Simulation summary

* amorphous MoO3 with 4.1 OH/nm² (model of the native oxide on Mo), reaction [C5H4N]H* + MoCl5 → [C5H4N]MoCl4* + HCl at a full inhibitor layer of pyridine (bound by pyridine → C5H4N* + H*; 2.0 per nm²), 1.46 nm² cell: HSE06-D3(BJ)//r²SCAN+rVV10 (remark: not checked against measurements; its electronic state is in doubt; may be too low, as electrons probably enter the slab's coarsely sampled conduction band; one patch of a glass that a learned potential made) reaction energy including product desorption, relative to the separated reactants -1.67 eV
* Mo(110) with a (2×1) overlayer of 0.5 ML O in threefold hollow sites, reaction C4H9S* → C4H9* + S* at a full inhibitor layer of butanethiol (bound by BuSH → C4H9S* + ½ H2; 5.0 per nm²), 1.82 nm² cell: RPBE//r²SCAN+rVV10 (remark: r2SCAN+rVV10 missed its lab check on layers' densities and losses; the products may lie far above their lowest places) reaction energy excluding product desorption 1.10 eV
* Si(100)-(2×1), with one H on each dimer atom, carrying the product of Mo(PhEt)2 → Mo(PhEt)* + PhEt (with further changes of bonds), reaction MoH2(PhEt)* + H2 → MoH3(PhEt·H)*, 1.18 nm² cell: rev-vdW-DF2//r²SCAN+rVV10 (remark: not checked against measurements; the precursor's own reaction is doubtful) reaction energy from the separated reactants to the adsorbed products 0.42 eV
* monoclinic HfO2(001) (aminated, bridging NH2: 3.8 nm⁻², bridging OH: 3.8 nm⁻²), reaction N-H* + RuO4 → N-RuO3(OH)* (with one of the surface's N pulled off it and onto the Ru in the product's settled form), 1.06 nm² cell: optB88-vdW//r²SCAN+rVV10 (remark: not checked against measurements; the slab has a lower form) ΔE, separated reactants → adsorbed products, annealed surface -0.88 eV
* bare Cu(111) surface, reaction Si(NCO)4 → Si(NCO)3* + NCO*, 0.88 nm² cell: optB88-vdW//r²SCAN+rVV10 (remark: not checked against measurements) reaction energy from the separated reactants to the adsorbed products -0.56 eV
* β-Si3N4(0001) surface terminated with 6.0 Si-H and 6.0 NH groups per nm², reaction N-H* + Hf(NMe2)4 → N-Hf(NMe2)3* + HNMe2 (Hf(NMe2)4 = tetrakis(dimethylamido)hafnium), 1.50 nm² cell: HSE06-D3(BJ)//r²SCAN+rVV10 (remark: not checked against measurements; the gaseous product is hardly bound there) reaction energy from the separated reactants to the adsorbed products -0.23 eV
* bare Ru(0001) surface, reaction Ru(acac)3 → Ru(acac)2* + acac* (Ru(acac)3 = tris(acetylacetonato)ruthenium) at a full inhibitor layer of aniline (bound by aniline → C6H6N* + ½ H2; 1.9 per nm²), less one molecule per cell,, 1.57 nm² cell: rev-vdW-DF2//r²SCAN+rVV10 (remark: not checked against measurements; its electronic state is in doubt) reaction energy from the separated reactants to the adsorbed products -1.94 eV
* wurtzite CoO(0001) with 5.7 bridging OH per nm² (a model of cobalt's native oxide), reaction Ru(tmm)(CO)3 → Ru(tmm)(CO)2* + CO (Ru(tmm)(CO)3 = tricarbonyl(trimethylenemethane)ruthenium) at a full inhibitor layer of butylphosphonic acid (bound by BuPO3H2 → PC4H10O3* + H*; 2.8 per nm²), 1.40 nm² cell: rev-vdW-DF2//r²SCAN+rVV10 (remark: not checked against measurements; a product has no bond to the surface, and might desorb; this method nearly closes the oxide's gap) reaction energy from the separated reactants to the adsorbed products 1.55 eV, reaction energy including product desorption, relative to the separated reactants 1.74 eV
* hydroxylated monoclinic ZrO2(-111), with 4.5 bridging OH per nm², carrying the product of Ru(dmbd)(CO)3 → Ru(dmbd)(CO)2* + CO, reaction Ru(dmbd)(CO)2* + H2 → RuH(CO)2(dmbd·H)*, 1.33 nm² cell: ωB97M-V//r²SCAN+rVV10 (remark: not checked against measurements) reaction energy from the separated reactants to the adsorbed products 0.44 eV
* a-Al2O3 with 7.2 F/nm², reaction F* + HfCl4 → Cl* + HfFCl3 at a full inhibitor layer of (dimethylamino)trimethylsilane (bound by SiMe3(NMe2) → SiMe3(NMe2)*; 0.9 per nm²), 1.11 nm² cell: ωB97M-V//r²SCAN+rVV10 (remark: not checked against measurements; one patch of a glass that a learned potential made; the slab has a lower form) reaction energy from the separated reactants to the adsorbed products -1.55 eV, reaction energy including product desorption, relative to the separated reactants -0.04 eV
* W(110) with a (2×1) overlayer of 0.5 ML O in threefold hollow sites, reaction [C6H6N]* + HfCl4 → Cl* + [C6H6N]HfCl3 at a full inhibitor layer of aniline (bound by aniline → C6H6N* + ½ H2; 3.5 per nm²), 1.70 nm² cell: r²SCAN+rVV10 (remark: not checked against measurements) reaction energy including product desorption, relative to the separated reactants 0.72 eV
* clean TiN (100) facet, reaction [C7H8N]* + MoO2Cl2 → Cl* + [C7H8N]MoO2Cl at a full inhibitor layer of p-toluidine (bound by toluidine → C7H8N* + ½ H2; 5.6 per nm²), less one molecule per cell,, 1.78 nm² cell: optB88-vdW//r²SCAN+rVV10 (remark: not checked against measurements; in the adsorbed product the ligand only bridges to the surface) reaction energy from the separated reactants to the adsorbed products -1.14 eV